Compound	Symmetry	System	Functional	Remark	Result
tetragonal Y₂Co₂Zn	P4/mbm, No. 127	silver incorporated on the zinc sublattice, 1 of 6 replaced	HSEsol	-	density of states N(E) averaged over approximately E_F ± 0.4 eV 0.534 states/eV per atom
tetragonal Sc₅Pd₄Au	P4/mmm, No. 123	neutral scandium vacancy defect (site 2 of 3), periodic cell with 40 atoms	r2SCAN-L	-	density of states N(E) averaged over approximately E_F ± 0.4 eV 0.720 states/eV per atom
Ti2C	I41/amd	-	HSEsol	-	density of states N(E) averaged over approximately E_F ± 0.4 eV 0.329 states/eV per atom
cubic Ca₂Rh	Fm3̄m, No. 225	lead incorporated on the rhodium sublattice, 1 of 16 replaced	HSE06	-	density of states N(E) averaged over approximately E_F ± 0.4 eV 0.451 states/eV per atom
cubic MgZr₃N	Pm3̄m, No. 221	-	vdW-DF3-opt2	-	density of states N(E) averaged over approximately E_F ± 0.4 eV 0.562 states/eV per atom
tetragonal Mg₂ScZn	P4mm, No. 99	-	GGA-PBEsol	-	density of states N(E) averaged over approximately E_F ± 0.4 eV 0.681 states/eV per atom
tetragonal ZrTi₂Fe₃	P4/mmm, No. 123	neutral titanium vacancy defect, periodic cell with 54 atoms	HSE06	doubtful	density of states N(E) averaged over approximately E_F ± 0.4 eV 0.175 states/eV per atom
cubic Nb₃W₅	Im3̄m, No. 229	-	r2SCAN+rVV10	-	density of states N(E) averaged over approximately E_F ± 0.4 eV 0.502 states/eV per atom
tetragonal MgHf₂Pd₉	P4/mmm, No. 123	neutral palladium vacancy defect (site 4 of 4), periodic cell with 24 atoms	r2SCAN+SOC	-	density of states N(E) averaged over approximately E_F ± 0.4 eV 0.410 states/eV per atom
tetragonal Sr₂LiPd₄Sb₃	P4̄m2, No. 115	-	GGA-PBEsol	-	density of states N(E) averaged over approximately E_F ± 0.4 eV 0.438 states/eV per atom
Y8P3Se4S	R-3m	neutral Se interstitial, 32-atom cell	vdW-DF-C09	-	density of states N(E) averaged over approximately E_F ± 0.4 eV 0.321 states/eV per atom
trigonal Ru₅Ir₂Ni₃	P3m1, No. 156	-	HSE06	-	density of states N(E) averaged over approximately E_F ± 0.4 eV 0.562 states/eV per atom; spin polarization P close to the Fermi level 2.27 %; max. atomic spin moment m_s 1.280 μ_B
hexagonal NbWMo₂Te₈	P6̄m2, No. 187	selenium incorporated on the tellurium sublattice (site 1 of 4), 1 of 32 replaced	HSEsol	doubtful: the cells may differ in a second way, such as a distortion that only some of them made, so their differences needn't come from the stated change	density of states N(E) averaged over approximately E_F ± 0.4 eV 0.246 states/eV per atom
tetragonal Ba₂AuGa₃Al₄	P4̄m2, No. 115	-	BEEF-vdW	-	density of states N(E) averaged over approximately E_F ± 0.4 eV 0.371 states/eV per atom
hexagonal Y₆FeTe₂	P6̄2m, No. 189	-	HSE06	-	density of states N(E) averaged over approximately E_F ± 0.4 eV 0.637 states/eV per atom; spin polarization P close to the Fermi level 13.17 %; max. atomic spin moment m_s 2.949 μ_B
monoclinic Ca₃PtPd₂Ni₆	C2/m, No. 12	cobalt incorporated on the nickel sublattice, 1 of 18 replaced	HSE06	-	density of states N(E) averaged over approximately E_F ± 0.4 eV 0.270 states/eV per atom; spin polarization P close to the Fermi level -20.81 %; M_tot per cell 11.35 μ_B; max. atomic spin moment m_s 2.160 μ_B
tetragonal LaCuGa₆	P4/mmm, No. 123	-	r²SCAN	-	density of states N(E) averaged over approximately E_F ± 0.4 eV 0.245 states/eV per atom
monoclinic AuInSn	Cm, No. 8	-	GGA-PBEsol	-	density of states N(E) averaged over approximately E_F ± 0.4 eV 0.378 states/eV per atom
tetragonal Ba₂SnBi₂	P4/mbm, No. 127	neutral barium vacancy defect, periodic cell with 30 atoms	HSE06	-	density of states N(E) averaged over approximately E_F ± 0.4 eV 0.379 states/eV per atom
tetragonal GeSiC	I4̄m2, No. 119	-	GFN1-xTB (tight binding)	-	density of states N(E) averaged over approximately E_F ± 0.4 eV 0.083 states/eV per atom
orthorhombic HfTi₂B₄	Immm, No. 71	-	LDA	-	density of states N(E) averaged over approximately E_F ± 0.4 eV 0.386 states/eV per atom
cubic Ba₄ScBi₃O₁₂	Im3̄m, No. 229	lead incorporated on the bismuth sublattice, 1 of 6 replaced	r²SCAN	doubtful: the cells may differ in a second way, such as a distortion that only some of them made, so their differences needn't come from the stated change	density of states N(E) averaged over approximately E_F ± 0.4 eV 0.108 states/eV per atom
tetragonal BaTa₅O₈	P4/m, No. 83	neutral nitrogen interstitial, periodic cell with 28 atoms	mTASK	-	density of states N(E) averaged over approximately E_F ± 0.4 eV 0.184 states/eV per atom
tetragonal Rh₂CuAl	P4/mmm, No. 123	neutral copper antisite on the rhodium site, periodic cell with 32 atoms	r²SCAN	-	density of states N(E) averaged over approximately E_F ± 0.4 eV 0.745 states/eV per atom
trigonal Fe₂Si₃	P3̄m1, No. 164	neutral silicon antisite on the iron site, periodic cell with 30 atoms	LDA	-	density of states N(E) averaged over approximately E_F ± 0.4 eV 0.437 states/eV per atom
tetragonal Pd₉GaSn₂	P4/mmm, No. 123	zinc incorporated on the palladium sublattice (site 4 of 4), Zn doping level: 2.78%	optPBE-vdW	-	density of states N(E) averaged over approximately E_F ± 0.4 eV 0.452 states/eV per atom
trigonal Sn₃Si₅	P3m1, No. 156	aluminum incorporated on the silicon sublattice (site 4 of 5), Al doping level: 20%	GGA-PBEsol	-	density of states N(E) averaged over approximately E_F ± 0.4 eV 0.227 states/eV per atom
cubic LaAg₅	F4̄3m, No. 216	neutral nitrogen interstitial, periodic cell with 24 atoms	r2SCAN+D4	-	density of states N(E) averaged over approximately E_F ± 0.4 eV 0.433 states/eV per atom
orthorhombic VMo₂TaS₈	Imm2, No. 44	-	r2SCAN+D3(BJ)	-	density of states N(E) averaged over approximately E_F ± 0.4 eV 0.154 states/eV per atom; spin polarization P close to the Fermi level -46.20 %; max. atomic spin moment m_s 1.236 μ_B
orthorhombic Ti₅Ge₃	Fmmm, No. 69	-	r²SCAN	-	density of states N(E) averaged over approximately E_F ± 0.4 eV 0.990 states/eV per atom
tetragonal UCu₄Al₈	I4/mmm, No. 139	neutral uranium antisite on the copper site, periodic cell with 26 atoms	GGA-PBEsol	-	density of states N(E) averaged over approximately E_F ± 0.4 eV 0.829 states/eV per atom; spin polarization P close to the Fermi level 17.88 %; M_tot per cell 2.107 μ_B; max. atomic spin moment m_s 2.123 μ_B
hexagonal HfRhSn	P6̄2c, No. 190	-	HISS	-	density of states N(E) averaged over approximately E_F ± 0.4 eV 0.238 states/eV per atom